First-principles data

Calculations on an O atom (neighbours Ga at 1.82 Å (which has 4 O), Ga at 1.83 Å (4 O), Zn at 2.11 Å (5 O); 2.65 Å from the defect) at an O vacancy (charge +2; the missing O was bonded to 3 Ga; nearest metals Ga at 2.3 Å, Ga at 2.3 Å, Ga at 2.6 Å, Ga at 2.8 Å and Ga at 3.5 Å) in amorphous Ga-Zn oxide (Ga:Zn = 5:1) (1 eV broadening, energy scale calibrated to ZnO's measured peak) with LAK with a full core hole on r2SCAN geometries (remark: such values missed their lab check; a learned potential made the glass) yield a X-ray absorption onset E_onset at the O K edge (0.25 Mb criterion) of 532.13 eV, a center of mass of the O K-edge XAS spectrum between 528 and 548 eV of 538.59 eV, an O K-edge XAS peak position (1st of 2 peaks) of 533.9 eV and a photon energy of O K-edge absorption peak 2 of 2 of 541.6 eV.
With r2SCAN with a full core hole, we obtain for an O atom (neighbours Ga at 1.86 Å (which has 4 O), Zn at 1.98 Å (4 O), Zn at 2.06 Å (4 O), In at 2.25 Å (6 O)) in amorphous phase of In-Ga-Zn-O with 2:1:3 cation stoichiometry (no defects, quench #6, broadening = 1 eV, energy calibrated to expt. ZnO peak) (remark: such values missed their lab check; a learned potential made the glass) a X-ray absorption onset E_onset at the O K edge (0.25 Mb criterion) of 532.59 eV, a center of mass of the O K-edge XAS spectrum between 528 and 548 eV of 538.39 eV, an O K-edge XAS peak position (1st of 3 peaks) of 535.3 eV, a photon energy of O K-edge absorption peak 2 of 3 of 538.4 eV and an energy of the 3rd of 3 peaks in the O K-edge XAS spectrum of 543.6 eV.